Calculated properties

| Compound | Space group | Case | Functional | Remark | Result |
|---|---|---|---|---|---|
| (100) Nb3WMo2 surface | Cmmm | 9.0 Å film | DFT-PBEsol | - | density of electronic states g(E) within roughly 0.2 eV on either side of the Fermi level 0.879 states/eV per atom |
| Sc3NiZn2 | P4/mmm | (101) surface, 12.3 Å film | SG4 | - | density of electronic states g(E) within roughly 0.2 eV on either side of the Fermi level 0.819 states/eV per atom |
| SrPd2P4 | I4/mmm | - | HISS | - | density of electronic states g(E) within roughly 0.2 eV on either side of the Fermi level 0.064 states/eV per atom |
| (11-20) HfTi3As2P2 surface | P3m1 | 5.3 Å film | DFT-HSE06 | - | density of electronic states g(E) within roughly 0.2 eV on either side of the Fermi level 0.344 states/eV per atom |
| NiAl5 | P4/mmm | - | DFT-PBEsol | - | density of electronic states g(E) within roughly 0.2 eV on either side of the Fermi level 0.399 states/eV per atom |
| (110) Nb5Mn4Ru surface | P4/mmm | 8.6 Å film | DFT-PBEsol | doubtful | density of electronic states g(E) within roughly 0.2 eV on either side of the Fermi level 0.915 states/eV per atom |
| (110) ScZr3Cu4 surface | P4/mmm | 9.1 Å film | r2SCAN+SOC | - | density of electronic states g(E) within roughly 0.2 eV on either side of the Fermi level 0.979 states/eV per atom |
| (11-20) Pd2Ni2AgIn5 surface | P3m1 | 6.6 Å film | optPBE-vdW | doubtful | density of electronic states g(E) within roughly 0.2 eV on either side of the Fermi level 0.606 states/eV per atom |
| UCuSb2 | P4/nmm | (100) surface, 4.3 Å film | rMS-RPBEl | - | density of electronic states g(E) within roughly 0.2 eV on either side of the Fermi level 1.020 states/eV per atom; spin polarization near EF 36.08 %; largest single-site spin moment (m_max) 2.245 μ_B |
| Sc4FeAl3 | P4/mmm | (110) surface, 11.3 Å film | DFT-r2SCAN | - | density of electronic states g(E) within roughly 0.2 eV on either side of the Fermi level 0.710 states/eV per atom |
| Ti6Bi2N | - | (0001) film, about 14 Å thick (on the ordered crystal's own axes), with As for the outermost Bi | DFT-r2SCAN | doubtful: the cells may be in different spin or electronic states, so their differences needn't come from the stated change | density of electronic states g(E) within roughly 0.2 eV on either side of the Fermi level 0.865 states/eV per atom |
| (100) MgAg2Cu surface | I-4m2 | 7.9 Å film | DFT (LDA) | - | density of electronic states g(E) within roughly 0.2 eV on either side of the Fermi level 0.317 states/eV per atom |
| (101) Sc5ZrIn4 surface | P4/mmm | 9.7 Å film | optB88-vdW | - | density of electronic states g(E) within roughly 0.2 eV on either side of the Fermi level 1.129 states/eV per atom |
| AuSnAs | - | (11-20) film, about 8 Å thick (on the ordered crystal's own axes), with Hg for the outermost Au | DFT-HSE06 | - | density of electronic states g(E) within roughly 0.2 eV on either side of the Fermi level 0.303 states/eV per atom |
| Ni5Si | - | (010)-oriented film, about 11 Å thick | HSE12s | - | density of electronic states g(E) within roughly 0.2 eV on either side of the Fermi level 0.193 states/eV per atom; spin polarization near EF 10.07 %; largest single-site spin moment (m_max) 0.969 μ_B |
| AlSb (aluminum antimonide) | Cm | (010) facet, 8.0 Å film | DFT-HSE06 | doubtful | density of electronic states g(E) within roughly 0.2 eV on either side of the Fermi level 0.120 states/eV per atom |
| (10-10) MoCo5 surface | P-62m | 11.3 Å film | DFT (LDA) | - | density of electronic states g(E) within roughly 0.2 eV on either side of the Fermi level 1.496 states/eV per atom; spin polarization near EF -37.69 %; largest single-site spin moment (m_max) 1.427 μ_B |
| (001) TaGe surface | P213 | 12.7 Å film | DFT-PBEsol | - | density of electronic states g(E) within roughly 0.2 eV on either side of the Fermi level 0.429 states/eV per atom |
| (11-20) RuCoNi2 surface | P-6m2 | 3.8 Å film | WC | - | density of electronic states g(E) within roughly 0.2 eV on either side of the Fermi level 1.745 states/eV per atom; spin polarization near EF -51.11 %; largest single-site spin moment (m_max) 1.932 μ_B |
| Zr2AlSi2 | - | (100)-oriented film, about 8 Å thick (on the ordered crystal's own axes) | MS-PBEl | - | density of electronic states g(E) within roughly 0.2 eV on either side of the Fermi level 0.498 states/eV per atom |
| PuMn2Si2 | I4/mmm | - | mBEEF | doubtful | density of electronic states g(E) within roughly 0.2 eV on either side of the Fermi level 1.480 states/eV per atom; spin polarization near EF 73.77 %; largest single-site spin moment (m_max) 5.286 μ_B |
| ZrAuGa | - | (11-20)-oriented film, about 9 Å thick, with Cu for the outermost Au | DFT-r2SCAN | - | density of electronic states g(E) within roughly 0.2 eV on either side of the Fermi level 0.833 states/eV per atom |
| Ru3Ir2NiAl2 | - | (110) film, about 8 Å thick (on the ordered crystal's own axes), with Ti for the outermost Al | HSE03 | - | density of electronic states g(E) within roughly 0.2 eV on either side of the Fermi level 0.626 states/eV per atom |
| In4PSb3 | R3m | - | rev-vdW-DF2 | - | density of electronic states g(E) within roughly 0.2 eV on either side of the Fermi level 0.053 states/eV per atom |